[DFT (PBE)] Ta3PtS8, sheet (remark: doubtful: the cell and its end members may not have kept one structure): enthalpy of mixing from the two-dimensional end members TaS2 and PtS2 of the same structure type = 92.86 meV atom⁻¹
[PET-OMAD-S (machine-learned potential)] tantalum platinum sulfide (TaPt3S8), nanosheet (remark: doubtful: the cell and its end members may not have kept one structure): enthalpy of mixing from the two-dimensional end members TaS2 and PtS2 of the same structure type = 81.74 meV atom⁻¹